| compound | system | method | largest eigenvalue of the on-site force-constant matrix (all other atoms held fixed) [eV/Å²] | self-force constant along the middle principal axis with the rest of the lattice frozen [eV/Å²] | smallest eigenvalue of the on-site force-constant matrix with all other atoms held fixed [eV/Å²] | ΔZPE (H − D, harmonic approximation) [meV] |
|---|---|---|---|---|---|---|
| ferroelectric orthorhombic HfO2 | H_i–Ta_Hf complex, charge -1, C1 symmetry, atom: the defect's H, with 1 Ta, 2 Hf and 3 O as neighbours | DFT-r2SCAN | 10.5 | 7.83 | 3.53 | 74 |